Ca2Al3Ga5 (Amm2) / PET-OMAD-S (machine-learned potential) / energy relative to the ordered C222 structure: 62.51 meV atom⁻¹